Calculated properties

Crystal	Space group	System	Theory	Remark	Result	observed
monoclinic C8 Si7 Ta1	Cm	neutral Ta-on-Si antisite (Ta_Si) (site 7 of 7), 32-site supercell	DFT-PBEsol	-	density of electronic states g(E) within roughly 0.4 eV on either side of the Fermi level 0.248 states/eV per atom	-
fluorite-type PtIn₂	-	Ru-for-Pt substitution (Ru_Pt), 1 out of 8	MS0	doubtful	ΔE_sub 1.97 eV	-
orthorhombic Ru1 Ti2	Cmcm	neutral Ti-on-Ru antisite (Ti_Ru), 36-site supercell	DFT-PBEsol	-	density of electronic states g(E) within roughly 0.4 eV on either side of the Fermi level 0.877 states/eV per atom	-
cubic Al7 Cr1	Fm-3m	-	HISS	-	density of electronic states g(E) within roughly 0.4 eV on either side of the Fermi level 0.283 states/eV per atom; near-EF spin polarization 5.74 %; maximum local spin moment 3.891 μB	-
tetragonal Ca3 Hf1 Pd4	P4/mmm	Zr-for-Hf substitution (Zr_Hf), 1 out of 4	DFT (LDA)	doubtful	density of electronic states g(E) within roughly 0.4 eV on either side of the Fermi level 0.514 states/eV per atom	-
Ag6 Au3 In2	-	(001) slab, with a thickness of about 10 Å, orientation given in the ordered crystal's own axes	DFT-HSE06	-	E_vac − EF 4.15 eV	-
Rh3In	I4/mmm	-	DFT-r2SCAN	-	unit-cell parameter a 3.955 angstrom; c-axis lattice parameter 7.703 angstrom; crystallographic density Dx 11.67 g/cc; average nearest-neighbour interatomic distance 2.760 angstrom; minimum nearest-neighbour distance 2.760 angstrom	-
hexagonal PbSe (lead selenide)	P6₃/mmc	(10-10)-oriented surface, t_film = 10.9 Å	DFT-r2SCAN	-	CBM depth below vacuum 4.20 eV	PbSe (Fm-3m): electron affinity 4.2 eV
orthorhombic Ge2 La3 Pt4 Si2	Immm	neutral Pt vacancy (V_Pt) (4-fold site), 33-site supercell	DFT-r2SCAN	-	density of electronic states g(E) within roughly 0.4 eV on either side of the Fermi level 0.574 states/eV per atom	-
(0 0 1)-oriented monoclinic As3 Ta1 W1 surface	C2/m	t_film = 8.0 Å	DFT-r2SCAN	-	density of electronic states g(E) within roughly 0.2 eV on either side of the Fermi level 0.497 states/eV per atom	-
MoCr8	-	(101) film, about 8 Å thick ({310} on the underlying cubic axes)	HISS	-	E_vac − EF 4.04 eV	-
Mn2Zn5	C2/c	(100) surface, 11.7 Å film	HISS	not the ground state; doubtful: it includes the strain energy of another functional's geometry	surface energy 1.07 J/m²	-
tetragonal Ag1 Pd2 W1	P4/mmm	neutral Ag-on-Pd antisite (Ag_Pd), 32-site supercell	DFT-HSE06	-	density of electronic states g(E) within roughly 0.4 eV on either side of the Fermi level 0.417 states/eV per atom	-
MoCo8	I4/mmm	-	EAM (force field)	doubtful: it relaxed to a cell whose proportions differ from the given one's by over 8%	elastic stiffness c44 119.3 GPa; Poisson's ratio (Voigt–Reuss–Hill average) 0.390; speed of sound (longitudinal, polycrystalline) 4.922 km s⁻¹; S-wave velocity of the polycrystalline material 2.093 km s⁻¹; θD from elastic constants 310.6 K	-
Y2NCl3	Pbcn	neutral N vacancy, 24-atom cell, from the pure elements	DFT-HSE06	doubtful: it includes the strain energy of another functional's geometry	E_form 4.75 eV	-
monoclinic Os3 Ru1 Ta4	C2	-	rMS-RPBEl	-	calculated E_gap 0.00 eV	-